Within HSE06, CaZnCl4 in I41/a is found to have an ω_max(Γ) of the simulation cell of 287.2 1/cm. MgNiO2 in Pmmm (-4.5% uniaxial strain along [001]) was studied in rigid-ion Morse (force field), where its ω_max(Γ) of the simulation cell equals 742.4 1/cm, its E_strained − E_unstrained equals 19.32 meV per atom and its uniaxial stress (tension positive) equals -15.99 GPa. Within r2SCAN+D4, MgCdS2 in P-4m2 is found to have an ω_max(Γ) of the simulation cell of 346.5 1/cm and a MgS–CdS mixing energy (F-43m endmembers as reference) of 0.646 meV per atom. Fe2AuC in C2/m was studied in PBEsol (remark: doubtful: two programs disagree under PBEsol), where its ω_max(Γ) of the simulation cell equals 724.0 1/cm.